Computed values

PBEsol on r2SCAN+rVV10 geometries gives rocksalt-structured MgO (stress-free, space group Fm-3m, pseudocubic axes a ≤ b ≤ c) (remark: not checked against measurements) an average Born effective charge of Mg along the a axis of 1.96 e, an average Born dynamical charge of Mg along b of 1.96 e, a site-averaged BEC of Mg along c of 1.96 e, an average Born effective charge of O along the a axis of -1.96 e, an average Born dynamical charge of O along b of -1.96 e and a site-averaged BEC of O along c of -1.96 e. PBEsol on r2SCAN+rVV10 geometries predicts that Mg/Sb co-substituted anatase TiO2 with 1 Mg and 2 Sb on the Ti sublattice per 8 f.u. (relaxed to zero stress, lowest-energy configuration sampled, SG P2, axes as in ideal anatase, a ≤ b) (remark: not checked against measurements) has an average Born effective charge of Mg along the a axis of 2.38 e, an average Born dynamical charge of Mg along b of 2.38 e, a site-averaged BEC of Mg along c of 2.36 e, an average Born effective charge of O along the a axis of -2.63 e, an average Born dynamical charge of O along b of -2.63 e and a site-averaged BEC of O along c of -2.36 e. PBEsol on r2SCAN+rVV10 geometries predicts that SrTiO3 perovskite (1 Mg_Ti + 1 O vacancy per 8 f.u.) (lowest-energy configuration found, zero stress, space group P1, pseudocubic axes with a ≤ b ≤ c) (remark: not checked against measurements; its symmetry isn't settled) has an average Born effective charge of Mg along the a axis of 1.91 e, an average Born dynamical charge of Mg along b of 2.79 e, a site-averaged BEC of Mg along c of 2.79 e, an average Born effective charge of O along the a axis of -2.98 e, an average Born dynamical charge of O along b of -3.01 e and a site-averaged BEC of O along c of -3.02 e. PBEsol on r2SCAN+rVV10 geometries gives a MgO/BeO superlattice (rock salt, (111) orientation) (1 and 1 cation planes in turn, stress-free, space group R32, pseudocubic axes a ≤ b ≤ c) (remark: not checked against measurements; the rock-salt cell is probably only metastable; the structure is a saddle, not a minimum) an average Born effective charge of Mg along the a axis of 1.99 e, an average Born dynamical charge of Mg along b of 1.99 e, a site-averaged BEC of Mg along c of 1.99 e, an average Born effective charge of Be along the a axis of 2.09 e, an average Born dynamical charge of Be along b of 2.09 e and a site-averaged BEC of Be along c of 2.09 e. PBEsol on r2SCAN+rVV10 geometries gives (Mg, Ta) co-doped rutile TiO2 with 1 Mg and 2 Ta on Ti sites in 8 formula units (lowest-energy config. found, stress = 0, s.g. Imm2, ideal-rutile axes a ≤ b) (remark: not checked against measurements) an average Born effective charge of Mg along the a axis of 2.33 e, an average Born dynamical charge of Mg along b of 2.33 e, a site-averaged BEC of Mg along c of 2.64 e, an average Born effective charge of O along the a axis of -2.94 e, an average Born dynamical charge of O along b of -2.94 e and a site-averaged BEC of O along c of -3.35 e. PBEsol on r2SCAN+rVV10 geometries gives a rock-salt MgO supercell with 2 of its 16 Mg atoms replaced by Be (lowest arrangement found, stress-free, space group Cc, pseudocubic axes a ≤ b ≤ c) (remark: not checked against measurements) an average Born effective charge of Mg along the a axis of 1.96 e, an average Born dynamical charge of Mg along b of 1.96 e, a site-averaged BEC of Mg along c of 1.97 e, an average Born effective charge of Be along the a axis of 2.01 e, an average Born dynamical charge of Be along b of 1.99 e and a site-averaged BEC of Be along c of 1.82 e. PBEsol on r2SCAN+rVV10 geometries gives a rock-salt MgO supercell with 1 of its 16 Mg atoms replaced by Be (sp. gr. R3m, zero applied stress, pseudo-cubic basis with c ≥ b ≥ a) (remark: not checked against measurements) an average Born effective charge of Mg along the a axis of 1.96 e, an average Born dynamical charge of Mg along b of 1.96 e, a site-averaged BEC of Mg along c of 1.96 e, an average Born effective charge of Be along the a axis of 2.04 e, an average Born dynamical charge of Be along b of 2.04 e and a site-averaged BEC of Be along c of 2.04 e.